Within r2SCAN+rVV10, Ag2GeK2Se4 (Fddd, No. 70) is found to have a bulk modulus K of 27 GPa. Within DFT-HSE06, C13H10CdCl2N6 (P-1, No. 2) is found to have a calculated E_g^dir of 3.80 eV and a calculated band gap with SOC of 3.76 eV.